Simulation summary

bixbyite In2O3 (space group Ia-3), Cr on In's site, charge +1, spin 1, on the In site with 6 O at a mean 2.19 Å, about C2 symmetry, nucleus: In with 6 O at 2.16 to 2.30 Å, 3.35 Å from the atom with the most spin, mean of 2 alike by PBEsol on HSE06 geometries (remark: the isotropic part lacks core polarization) => isotropic ¹¹⁵In hyperfine coupling a 72.8 MHz, axial ¹¹⁵In hyperfine coupling b (A∥ = a + 2b) 1.34 MHz
InGaZnO₄ (indium gallium zinc oxide) (space group P2/m), complex of the In vacancy and a Sn dopant on an In site, Ga and Zn ordered in rows, charge -1, spin 1/2, on the In site with 6 O at a mean 2.19 Å and the In site with 6 O at a mean 2.19 Å, about C1 symmetry, nucleus: In with 6 O at 2.13 to 2.22 Å, 5.06 Å from the atom with the most spin by DD-PBE0 on HSE06 geometries (remark: the isotropic part lacks core polarization) => isotropic ¹¹⁵In hyperfine coupling a -5.91 MHz, axial ¹¹⁵In hyperfine coupling b (A∥ = a + 2b) 0.26 MHz